First-principles data

Q: What does RPBE on r2SCAN geometries give for Pd impurity in hexagonal tantalum nitride (space group P-62m) (chemical-potential range limited by precipitation of the pure elements or by vacancies forming spontaneously, without other compounds as competing phases) (remark: the same calculation in r2SCAN missed its lab check; may not be converged with the cell's size; this route is in doubt)?
A: The activation energy for Ta-vacancy-mediated diffusion at equilibrium under Ta-rich conditions, referenced to the most stable site is 5.63 eV and the activation energy for Ta-vacancy-mediated diffusion at equilibrium under N-rich conditions, referenced to the most stable site is 3.67 eV.